tetragonal ErRbTe₄ in P4/nbm was studied in r2SCAN meta-GGA, where its bulk modulus equals 29 GPa.

orthorhombic CoPdSi in Pnma was studied in r2SCAN meta-GGA, where its bulk modulus equals 201 GPa.

fluorite-type Al₂Pt was studied in r2SCAN+rVV10, where its bulk modulus equals 145 GPa.

Within r2SCAN meta-GGA, tetragonal CdMg₄Tl₃ in P4/mmm is found to have a bulk modulus of 42 GPa.